Computed values

α-cristobalite SiO2(101) with 4.9 single silanols per nm², reaction O-InMe2* + H2O2 → O-InMe(OMe)* + H2O (oxidant's insertion; following O-H* + InMe3 → O-InMe2* + CH4; the grafted In is bonded to one O and one OH of the surface), 1.63 nm² cell by transition-state theory on rev-vdW-DF2//r2SCAN+rVV10 (remark: not checked against measurements; a higher saddle may lie on the way; other bonds change too) → log10 of the rate constant (s⁻¹) for reaction from the adsorbed state at 300 °C 6.2, log10 of the rate constant (s⁻¹) for reaction from the adsorbed state at 400 °C 7.3